{"compound": "SeS2", "space_group": "C2", "system": "+1.5% uniaxial strain along [010], other dimensions held", "method": "MACE-MPA-0+D3(BJ) (machine-learned potential)", "remark": "doubtful: it relaxed to a cell whose proportions differ from the given one's by over 8%", "strain-induced change in total energy [meV/atom]": 0.226, "stress along the uniaxial loading direction (positive for tension) [GPa]": 0.172}
{"compound": "tetragonal SrCu2Te2", "space_group": "I4/mmm, #139", "system": "uniaxial strain ∥ [100]: +2.4%, transverse dimensions constant", "method": "PET-MAD-S 1.6+D3(BJ) (machine-learned potential)", "strain-induced change in total energy [meV/atom]": 4.526, "stress along the uniaxial loading direction (positive for tension) [GPa]": 2.477}
{"compound": "trigonal AuAgCl6", "space_group": "P312, #149", "system": "[0001]–[1-100] shear strain: +1.12%", "method": "r²SCAN", "strain-induced change in total energy [meV/atom]": 0.077, "shear stress τ [GPa]": 0.099}
{"compound": "Sc2SSe2", "space_group": "Immm", "system": "-1.5% biaxial strain in the (001) plane", "method": "MS0", "strain-induced change in total energy [meV/atom]": 6.120, "avg. in-plane stress (+ = tension) [GPa]": -2.488}
{"compound": "orthorhombic GaAl2P3", "space_group": "Imm2, #44", "system": "under uniaxial strain of +1% in the [100] direction", "method": "GFN1-xTB (tight binding)", "strain-induced change in total energy [meV/atom]": 0.653, "stress along the uniaxial loading direction (positive for tension) [GPa]": 0.978}
{"compound": "trigonal Bi2O2S", "space_group": "P-3m1, #164", "system": "+1% equibiaxial strain in (0001)", "method": "PET-OMat-S (machine-learned potential)", "strain-induced change in total energy [meV/atom]": 1.480, "avg. in-plane stress (+ = tension) [GPa]": 1.246}
{"compound": "rhombohedral ordered Mg0.6Zn0.4O", "space_group": "R-3m, #166", "system": "-1.6% equibiaxial strain in (0001)", "method": "rigid-ion Morse (force field)", "strain-induced change in total energy [meV/atom]": 5.676, "avg. in-plane stress (+ = tension) [GPa]": -6.255}
{"compound": "monoclinic Na2H2ClF3", "space_group": "Pm, #6", "system": "+3% equibiaxial strain in (001)", "method": "PBEsol", "strain-induced change in total energy [meV/atom]": 2.886, "avg. in-plane stress (+ = tension) [GPa]": 1.026}
{"compound": "orthorhombic Ba2Tl2O5", "space_group": "Ima2, #46", "system": "-1.2% equibiaxial strain in (001)", "method": "PBEsol", "strain-induced change in total energy [meV/atom]": 2.239, "avg. in-plane stress (+ = tension) [GPa]": -1.686}
{"compound": "tetragonal ordered InAs0.25P0.25Sb0.5", "space_group": "I-4, #82", "system": "uniaxial strain ∥ [001]: +2%, transverse dimensions constant", "method": "r²SCAN", "strain-induced change in total energy [meV/atom]": 2.855, "stress along the uniaxial loading direction (positive for tension) [GPa]": 1.468}
{"compound": "orthorhombic Cs2Pd2PtSe4", "space_group": "Fmmm, #69", "system": "+0.75% equibiaxial strain in (010)", "method": "MACE-MPA-0 (machine-learned potential)", "strain-induced change in total energy [meV/atom]": 0.251, "avg. in-plane stress (+ = tension) [GPa]": 0.175}
{"compound": "orthorhombic Pt5Pd", "space_group": "Cmmm, #65", "system": "[001]–[100] shear strain: +1.5%", "method": "PET-MAD-S 1.6 (machine-learned potential)", "strain-induced change in total energy [meV/atom]": 0.290, "shear stress τ [GPa]": 0.495}
{"compound": "CaPdF6", "space_group": "Fm-3m", "system": "+3% biaxial strain in the (111) plane, other dimensions held", "method": "LDA", "strain-induced change in total energy [meV/atom]": 12.21, "avg. in-plane stress (+ = tension) [GPa]": 3.737}
{"compound": "Ag5BrI4", "space_group": "I4/mmm", "system": "+2% biaxial strain in the (110) plane", "method": "PBEsol", "strain-induced change in total energy [meV/atom]": 4.464, "avg. in-plane stress (+ = tension) [GPa]": 1.283}
{"compound": "rhombohedral InGaZnO4", "space_group": "R3m, #160", "system": "under uniaxial strain of -0.75% in the [1-100] direction", "method": "PET-OMat-S (machine-learned potential)", "strain-induced change in total energy [meV/atom]": 0.335, "stress along the uniaxial loading direction (positive for tension) [GPa]": -1.150}
{"compound": "trigonal Sn2PtSe6", "space_group": "P-31m, #162", "system": "+0.75% equibiaxial strain in (0001)", "method": "rev-vdW-DF2", "strain-induced change in total energy [meV/atom]": 1.046, "avg. in-plane stress (+ = tension) [GPa]": 0.853}
{"compound": "tetragonal CsSrH2F", "space_group": "P4/mmm, #123", "system": "+3% equibiaxial strain in (001)", "method": "r²SCAN", "strain-induced change in total energy [meV/atom]": 5.935, "avg. in-plane stress (+ = tension) [GPa]": 1.324}
{"compound": "tetragonal ordered Si0.5Ge0.5", "space_group": "P-4m2, #115", "system": "under uniaxial strain of +3% in the [100] direction", "method": "MACE-MPA-0 (machine-learned potential)", "strain-induced change in total energy [meV/atom]": 6.870, "stress along the uniaxial loading direction (positive for tension) [GPa]": 3.317}
{"compound": "tetragonal IrPtSn4", "space_group": "P4/mmm, #123", "system": "-0.8% equibiaxial strain in (001)", "method": "r²SCAN", "strain-induced change in total energy [meV/atom]": 0.720, "avg. in-plane stress (+ = tension) [GPa]": -0.922}
{"compound": "monoclinic Bi2S2Te", "space_group": "C2/m, #12", "system": "uniaxial strain ∥ [100]: +1.5%, transverse dimensions constant", "method": "r2SCAN+D3(BJ)", "strain-induced change in total energy [meV/atom]": 1.646, "stress along the uniaxial loading direction (positive for tension) [GPa]": 1.201}
{"compound": "trigonal KCdSbCl6", "space_group": "P312, #149", "system": "under biaxial strain of -3% in the (0001) plane, other dimensions fixed", "method": "r²SCAN", "strain-induced change in total energy [meV/atom]": 9.791, "avg. in-plane stress (+ = tension) [GPa]": -1.808}
{"compound": "trigonal ordered AlAs0.5Sb0.5", "space_group": "P3m1, #156", "system": "+0.5% equibiaxial strain in (0001)", "method": "LDA+SOC", "strain-induced change in total energy [meV/atom]": 0.503, "avg. in-plane stress (+ = tension) [GPa]": 0.680}
{"compound": "IrSb", "space_group": "P63/mmc", "system": "+2.4% uniaxial strain along [1-100]", "method": "MACE-MPA-0 (machine-learned potential)", "strain-induced change in total energy [meV/atom]": 5.683, "stress along the uniaxial loading direction (positive for tension) [GPa]": 3.839}
{"compound": "α-PbO2-type TiO2", "system": "under uniaxial strain of -1.2% in the [010] direction", "method": "r²SCAN", "strain-induced change in total energy [meV/atom]": 1.052, "stress along the uniaxial loading direction (positive for tension) [GPa]": -2.758}